Simulation summary

F-covered amorphous Al2O3 (7.2 F atoms/nm²), top Al atom (originally bonded to 2 O and 2 F) carrying 3 C2H5 (the surface has 3 F fewer), 1.11 nm² surface cell by r2SCAN+rVV10 (remark: a state may be metastable; one patch of a glass that a learned potential made; the surface is metastable, as it has a lower form) → Bader charge of the Al atom 2.41 e, total Bader charge of the ligands -2.31 e, outward displacement of the Al atom 0.92 Å, length of the Al atom's shortest bond to the surface 1.85 Å, number of the Al atom's remaining bonds to the surface 1
(11-20) facet of α-AlF3, top Al atom (originally bonded to 5 F) carrying 1 CH3 (the surface has 1 F fewer), 1.39 nm² surface cell by r2SCAN+rVV10 → Bader charge of the Al atom 2.56 e, total Bader charge of the ligands -0.72 e, outward displacement of the Al atom 0.09 Å, length of the Al atom's shortest bond to the surface 1.79 Å, number of the Al atom's remaining bonds to the surface 4